DFT results

PET-OMAD-S (machine-learned potential) gives In2GaAlSb4 (P3m1) a lowest zone-center optical phonon frequency (negative if imaginary) of 29.78 cm-1.